compound  symmetry  system  functional  remark  result
H_O (one H on an O site) in amorphous In-Ga-Zn oxide with In:Ga:Zn = 1:3:2  -  mean over 3 sites with 2 In + 1 Ga + 1 Zn around the site  hybrid DFT (HSE06)  a learned potential made the glass; not checked against measurements; leaves out levels buried in the valence band; some of its traps are shallow in r2SCAN, and may ionise in a larger cell  filled KS defect level referenced to the conduction-band minimum, charge -1 -0.99 eV
reaction RuCp2(g) + 25 O3(g) → Ru(s) + 10 CO2(g) + 25 O2(g) + 5 H2O(g)  -  -  rev-vdW-DF2  this method missed its lab check, putting depositions too far uphill  electronic energy of reaction -85.58 eV; ΔG_rxn (200 °C, each gas at 1 bar) -94.83 eV; ΔG_rxn (300 °C, each gas at 1 bar) -96.87 eV; ΔG_rxn (400 °C, each gas at 1 bar) -98.85 eV
bare anatase TiO2(101)  -  ordered monolayer of the carboxylic acid C3H6O2 (R-COOH → RCOO* + H*, R = ethyl, H* on a surface anion), 3.45 molecules per nm², 2 per cell  BEEF-vdW on rev-vdW-DF2 geometries  not checked against measurements  reaction energy per molecule relative to the uncoated surface and gas-phase molecules (negative = favorable) -1.02 eV
substitutional Sn–S vacancy complex, with Sn at the Mo site, in freestanding monolayer 2H-MoS2  -  -  hybrid DFT (HSE06)  a charge is only barely stable  maximum stable defect charge q_max 1 e; minimum stable charge state -2 e
amorphous oxide of In and Ga in the atomic ratio 3:1  -  O atom (bonded to 2 In and 1 Ga at 1.94 to 2.14 Å), no defects, quench #1  LAK on r2SCAN geometries  such values missed their lab check; a learned potential made the glass  NQCC C_Q for ¹⁷O 2.64 MHz
FeSi-type ruthenium monosilicide  P213  cobalt interstitial defect  DD-RSH-CAM  an unsure finite-size correction; a lower state may be missing; this method missed its lab check on levels  zero-phonon line (ZPL) for electron capture at q = +1 0.26 eV; relaxation energy for electron capture in charge state +1 0.06 eV; vertical emission energy for radiative electron capture by the +1 state 0.20 eV; emission FWHM at 300 K for electron capture in charge state +1 0.13 eV
hydrogen-passivated Si(111) surface with one H per outermost Si atom  -  surface Si atom (bonded to 2 Si, and to 2 O and Ru of the adsorbate; 0.1 Å above the adsorbate-free surface's top heavy atom; one of 2 alike) beside reacted RuO4 (split into Ru (on Si), 2 × OH (with H from the slab, on Si) and 2 × O (on Si)), adsorbate coverage of 0.87 per nm²  HSE06 ΔSCF on r2SCAN+rVV10 geometries  its lab check passed, but had no case like this; other products may be lower  Si 2p3/2 binding energy (referenced to the vacuum level of the adsorbate-free surface, calibrated to one measured line) 105.23 eV; Si 2p3/2 chemical shift referenced to the substrate's own Si 2p3/2 line 1.17 eV
titanium disilicide  Fddd  isolated 0.64 nm thick (001) slab, a < b < c, 3 atomic layers thick, T = 300 K, transport along [100]  RPBE on rescaled r2SCAN geometries  not checked against measurements  ballistic conductance per unit width for a Fermi level shift of -0.2 eV 4.75 G₀/nm; ballistic conductance per unit width for a Fermi level shift of -0.1 eV 5.10 G₀/nm; ballistic conductance per unit width for a Fermi level shift of +0.1 eV 5.60 G₀/nm; ballistic conductance per unit width for a Fermi level shift of +0.2 eV 5.62 G₀/nm
β-silicon nitride  -  oxygen incorporated on the nitrogen sublattice next to oxygen incorporated on the nitrogen sublattice, charge 0, on the N site with 3 Si at 1.73 to 1.74 Å, atom: O with 2 Si at 1.63 to 1.66 Å, part of the defect  r2SCAN ΔSCF  such values missed their lab check  O 1s core-level binding energy shift relative to substitutional O on the N site in charge state +1 -2.07 eV; O 1s initial-state CLS vs. O_N (q = +1) -2.39 eV; O 1s XPS shift due to final-state effects (referenced to oxygen substituting for nitrogen in the +1 charge state) 0.32 eV
fluorinated β-Ga2O3(010), with 2.9 terminal F and 8.7 bridging F per nm²  -  etch step *GaF3 + HCl(g) → *GaF3-Cl + H (on 1 O) (HCl splitting its H-Cl bond), lateral cell size: 1.37 nm²  rev-vdW-DF2//r2SCAN+rVV10  not checked against measurements; the surface is metastable, as it has a lower form  activation energy from the adsorbed state 1.39 eV; ETS (relative to separated reactants) 0.78 eV
RhAl  Pm-3m  free-standing 0.77 nm thick (111) film, 9 atomic layers, both faces Al-terminated  RPBE on rescaled r2SCAN geometries  -  density of states at the Fermi level 0.302 states/(eV atom)
wurtzite GaN with Sc on 50% of the cation sites  -  (0001) film at 0% biaxial strain, one quasi-random Ga24Sc24N48 cell, single domain  DFT-PBEsol  not checked against measurements  piezoelectric stress coefficient e33 2.76 C/m²; piezoelectric stress coefficient e31 -0.61 C/m²; piezoelectric stress coefficient e15 -0.19 C/m²; effective e31 of a clamped film -3.10 C/m²
SiCl2I* → SiCl2* + I* on Si-terminated TiSi(210) (b < c < a)  -  -  rev-vdW-DF2  this method missed its lab check  intrinsic activation energy of the surface step, from the adsorbed reactant 0.05 eV
GaN (wurtzite), Lu content 16.7% of cation sites  -  (0001) thin film, +2% epitaxial strain, one Ga40Lu8N48 SQS supercell, lowest unconstrained path found for ferroelectric switching of 48 f.u.  HSE06 on r2SCAN+rVV10 geometries  not checked against measurements  activation barrier for ferroelectric switching 81.8 meV per formula unit
the aqueous oxidation of the Ge-Sn bond of GeH2(OH)-SnH3 (a cluster model of GeSn) by peracetic acid  -  3 further explicit waters, etchant at 1 mol/L, one-step oxidation  r2SCAN-D4/SMD//B3LYP-D4  this method missed its lab check; the change with temperature is unreliable; B3LYP-D4 and ωB97M-V disagree, so the saddle may be misplaced  per-bond log10 TST rate (rate in s⁻¹) for 1 M etchant at T = 80 °C 1.9
OH-terminated amorphous SiO2 (4.1 OH nm⁻²)  -  reaction O-H* + Ru(EtCp)(dmpd) → O-Ru(EtCp)* + Hdmpd (Ru(EtCp)(dmpd) = (2,4-dimethylpentadienyl)(ethylcyclopentadienyl)ruthenium) at a full inhibitor layer of trimethoxy(propyl)silane (bound by Si(nPr)(OMe)3 + H* → SiC5H13O2* + CH4O; 2.8 per nm²), less one molecule per cell,, 1.45 nm² periodic slab model  optB88-vdW//r2SCAN+rVV10  not checked against measurements; one patch of a glass that a learned potential made; the slab has a lower form  apparent activation energy relative to the separated reactants -0.12 eV; activation barrier from the adsorbed state 1.12 eV; change in transition-state energy due to the inhibitor (inhibited − uninhibited, most favorable site on each) 0.71 eV; reaction energy from the separated reactants to the adsorbed products -0.38 eV; ΔE_rxn (separated reactants → separated products) 1.25 eV
wurtzite GaN with B on 8.33% of the cation sites  -  (0001) film at +1% biaxial strain, one quasi-random Ga44B4N48 cell, lowest unconstrained path found for polarization reversal in 48 formula units  DFT (LDA)  not checked against measurements  activation barrier for ferroelectric switching 115.9 meV per formula unit
rhombohedral BaTiO3  R3m  interstitial Cr  DD-RSH-CAM  a lower state may be missing; less sure for a partly filled d or f shell; this method missed its lab check  trap level Et − Ev (2+/3+) 2.07 eV; trap depth Ec − Et (2+/3+) 3.24 eV
the 180° domain wall on (10-10) in wurtzite Ga0.917B0.083N  -  the zigzag inversion boundary IDB*, one random arrangement of 216 sites  r2SCAN+rVV10  not checked against measurements  domain-wall energy 342 mJ/m²; average activation energy per unit wall area for moving a flat domain wall by one step 549 mJ/m²
amorphous oxide of In and Zn in the atomic ratio 1:2  -  O atom (bonded to 1 In and 3 Zn; 3.37 Å from the defect) at an O vacancy (charge 0; the missing O was bonded to 2 In and 2 Zn; nearest metals In at 2.0 Å, Zn at 2.0 Å, Zn at 2.1 Å, In at 2.4 Å and Zn at 3.4 Å)  DFT (r2SCAN)  such values missed their lab check; a learned potential made the glass; it may ionize in a larger cell  NQCC C_Q for ¹⁷O 1.40 MHz; asymmetry parameter η of the electric field gradient tensor 0.77
gas-phase reaction Al(OiPr)3 + H2S → Al(OiPr)2(SH) + iPrOH  -  -  ωB97M(2)//PBE0-D3(BJ)  not checked against measurements  reaction enthalpy change, ΔH_rxn (298 K) 26.1 kJ/mol
bare CoSi2(111), ending in a Si-Co-Si trilayer  -  O atom (bonded to H, and to Si and Co of the surface) of intact adsorbed OH, coverage 0.91 per nm²  r2SCAN+rVV10  -  bond length d(O-H) 0.97 Å; adsorbate–surface O–Si bond length 1.71 Å; adsorbate–surface O–Co bond length 2.13 Å; height h above the top non-H atom of the adsorbate-free slab 1.3 Å
monoclinic ZrO2  P21/c  Te on O's site, charge 0, on the O site with 3 Zr at 2.05 to 2.16 Å, atom: Zr with 6 O at 2.04 to 2.42 Å and 1 Te at 2.61 Å, 2.6 Å from the defect  DFT (r2SCAN)  -  net Bader charge on Zr in the ground state 2.45 e; change in Zr Bader charge relative to the perfect crystal -0.21 e
BCl_ads on tungsten (110)  -  -  RPBE//rev-vdW-DF2  the same calculation in rev-vdW-DF2 missed its lab check  formation energy E_f with respect to gaseous BH3, HCl and H2 -2.20 eV
second intermediate in the aqueous cleavage of the Ge-Ge bond of GeHF2-GeH3 (a cluster model of germanium) by HF2⁻  -  3 further explicit waters, etchant at 1 mol/L, associative path; at this point: adduct  ωB97M-V/SMD//B3LYP-D4  -  Ge–Ge(leaving group) Wiberg bond index 0.90; IAO partial charge of the central Ge 1.18 e; intrinsic atomic orbital (IAO) charge of the departing germanium 0.21 e
HfCp(NMe2)3 adsorbed on bare monoclinic WO3(001)  -  adsorbed without dissociation, 0.92/nm²  r2SCAN+rVV10  the gap nearly closes, so it's sensitive to the cell and method  net charge of the adsorbed species by Bader partitioning 0.89 e; ΔE_vac on adsorption -2.06 eV; adsorbate spin magnetic moment from Hirshfeld partitioning (absolute value) 0.99 μB
amorphous InGaZnO_x (In/Ga/Zn molar ratio 1/4/1)  -  Ga atom (neighbours O at 1.80, 1.82, 1.83 and 1.94 Å; nearest metal Ga at 3.13 Å; 2.49 Å from the defect) at interstitial H (charge +1; as a hydroxyl; nearest metals Ga at 2.5 Å, Zn at 2.5 Å, In at 3.0 Å, Ga at 3.4 Å and In at 3.4 Å)  r2SCAN ΔSCF  not checked against measurements; a learned potential made the glass; without the cell's charged background, about 0.2 eV higher per unit of positive charge  gallium 2p core-level binding energy minus its mean value in the film without defects -0.08 eV
an O vacancy in a stack of amorphous Al2O3 between W(110) electrodes with 6.2 more O per nm²  -  7.5 Å from the electrode's outer plane at interface 1, in the amorphous Al2O3, at a site bonded to 3 Al, 8.8×10¹³ per cm²  hybrid DFT (HSE06)  one site in one model; includes a wider rearrangement of the stack; a lone defect's would differ; not checked against measurements  defect formation energy for electrons exchanged with the electrode Fermi level, with respect to O2 molecules 5.40 eV; energy change on transferring O from this site to an interstitial site within the gate metal (negative if favorable) 6.16 eV; ΔE_seg of O from this site to the nearer interface (negative = favourable) 1.22 eV
4H-silicon carbide  -  molybdenum incorporated on the silicon sublattice, quasi-cubic Si site, spin moment 1 μB in charge state +1 and 2 μB in charge state 0  r2SCAN + one-dimensional multiphonon theory with HSE06 coupling  other routes probably dominate; such values missed their lab check badly, and real capture can be far faster  direct NMP electron capture cross section, 300 K, charge state +1 4.2e-22 cm²
gas-phase reaction W(PF3)3 → W(PF3)2 + PF3  -  -  ωB97M(2)//PBE0-D3(BJ)  this method missed its lab check  bond dissociation enthalpy at 298 K 290.6 kJ/mol
amorphous InGaZnO4 of low density (5.53 g/cm³)  -  Ga atom (bonded to 4 O at 1.85 to 1.91 Å), defect-free, quenched sample 1  LAK on r2SCAN geometries  such values missed their lab check; a learned potential made the glass  ⁷¹Ga quadrupolar coupling constant C_Q 14.2 MHz
GaSb  F-43m  intrinsic stacking fault on (111), under 2% tensile biaxial strain in the plane  PBEsol on r2SCAN geometries  not checked against measurements  planar fault energy 57.4 mJ/m²